Calculated properties

compound, space group, system, functional, remark, result
Sr2ZrSnO6, Pmm2, -, SCAN, doubtful: it includes the strain energy of another functional's geometry, energy of formation -3.1 eV per atom
chalcopyrite MgSiN2, I-42d, at 2.5 GPa, GGA-PBE, -, lowest optical phonon at the zone centre (negative if imaginary) 294.8 cm⁻¹; mean electronic relative permittivity 4.429
Cd2Mg2S3Te, P3m1, -, GGA-PBE, -, elastic Debye temperature 230.7 K
Cu4O8SbV3, C2/m, -, r²SCAN, -, net moment 0.1 μB per atom
HfO2, P42/nmc, -1.2% biaxial strain in the (100) plane, GLLB-SC, doubtful, hole mass (harmonic mean over directions) 1.230 m_e
SrCd2As2, P-3m1, -2.4% biaxial strain in the (0001) plane, PET-MAD-S 1.6 (machine-learned potential), -, volume 25 Å³ per atom
AlGaInSb3, P3m1, -3.6% (0001) biaxial strain, AM05, -, "energy relative to the unstrained cell 27.24 meV/atom; mean in-plane stress, positive in tension -4.099 GPa"
SiTa, Pnma, -, r²SCAN, -, energy of formation -0.4 eV per atom
C8Co5, F-43m, -, GGA-PBEsol, -, volume 11 Å³ per atom
BMnO3Rb, P213, -, r²SCAN, -, net moment 0.0 μB per atom
C4Ge2Si5Sn, P3m1, "ε_[1-100] = -2.4%, uniaxial", LDA, -, density of states within about 0.4 eV of the Fermi level 0.184 states/eV per atom
GeSi2, Cm, -, GGA-PBE, doubtful, mean electron mass 0.25 electron masses